1. MgCdCo2Ni2In2 in P-4m2, at 8 GPa: PBEsol+DMFT largest lasting moment of a d shell in the paramagnet 0.340 μB, largest instantaneous moment of a d shell 1.374 μB, mass enhancement of the quasiparticles 1.582
2. Gd₆CoTe₂ in P6̄2m, -2% uniaxial strain along [0001]: PBEsol+DMFT largest lasting moment of a d shell in the paramagnet 0.150 μB, largest instantaneous moment of a d shell 1.456 μB, mass enhancement of the quasiparticles 1.052
3. Pd₂Se₃ in R3̄m: PBEsol+DMFT largest lasting moment of a d shell in the paramagnet 0.051 μB, largest instantaneous moment of a d shell 0.922 μB, mass enhancement of the quasiparticles 1.061
4. Co₂PtNi₃ in P3m1, -3.6% biaxial strain in the (0001) plane: PBEsol+DMFT largest lasting moment of a d shell in the paramagnet 0.980 μB, largest instantaneous moment of a d shell 1.665 μB, mass enhancement of the quasiparticles 2.294
5. TiCo₄Ir in F4̄3m: PBEsol+DMFT largest lasting moment of a d shell in the paramagnet 0.650 μB, largest instantaneous moment of a d shell 1.604 μB, mass enhancement of the quasiparticles 1.869
6. Au4MnS4 in I-42m: PBEsol+DMFT largest lasting moment of a d shell in the paramagnet 3.988 μB, largest instantaneous moment of a d shell 4.088 μB
7. Co4Rh in I4/m, at 16 GPa: PBEsol+DMFT largest lasting moment of a d shell in the paramagnet 0.529 μB, largest instantaneous moment of a d shell 1.567 μB, mass enhancement of the quasiparticles 1.824
8. AuVS₂ in R3̄m, at 10 GPa: PBEsol+DMFT largest lasting moment of a d shell in the paramagnet 0.277 μB, largest instantaneous moment of a d shell 1.845 μB, mass enhancement of the quasiparticles 1.264
9. LiTiIrSn in F-43m: PBEsol+DMFT largest lasting moment of a d shell in the paramagnet 0.039 μB, largest instantaneous moment of a d shell 1.605 μB
10. Hf₃RhCo₄Ir₄ in P2/m: PBEsol+DMFT largest lasting moment of a d shell in the paramagnet 0.659 μB, largest instantaneous moment of a d shell 1.579 μB, mass enhancement of the quasiparticles 1.755
11. Au3NbTe4 in P-42m: PBEsol+DMFT largest lasting moment of a d shell in the paramagnet 0.030 μB, largest instantaneous moment of a d shell 1.761 μB, mass enhancement of the quasiparticles 1.051
12. LiFeN in Pmn2₁: PBEsol+DMFT largest lasting moment of a d shell in the paramagnet 0.696 μB, largest instantaneous moment of a d shell 1.994 μB, mass enhancement of the quasiparticles 1.830
13. NbSn₂Se₄Te₂ in P3m1: PBEsol+DMFT largest lasting moment of a d shell in the paramagnet 0.210 μB, largest instantaneous moment of a d shell 1.774 μB, mass enhancement of the quasiparticles 1.108
14. LaFeCuAl₅ in Imm2: PBEsol+DMFT largest lasting moment of a d shell in the paramagnet 0.517 μB, largest instantaneous moment of a d shell 1.739 μB, mass enhancement of the quasiparticles 1.369
15. Sc₃CrN₄ in P2/c: PBEsol+DMFT largest lasting moment of a d shell in the paramagnet 2.836 μB, largest instantaneous moment of a d shell 3.077 μB
16. MgPt₄PdSb in P4/mmm, +1.5% biaxial strain in the (001) plane: PBEsol+DMFT largest lasting moment of a d shell in the paramagnet 0.020 μB, largest instantaneous moment of a d shell 0.664 μB, mass enhancement of the quasiparticles 1.005